DFT results

NaGdCu<sub>2</sub>P<sub>2</sub> [P-3m1, no. 164], (0001) slab by RPBE → barrier to splitting adsorbed NH3 in RPBE 1.34 eV, barrier to splitting gaseous NH3 in RPBE 0.89 eV, energy of NH3's fragments side by side in RPBE 0.50 eV, transition-state energy for splitting NH3 in RPBE 0.89 eV, adsorption energy of whole NH3 in RPBE -0.44 eV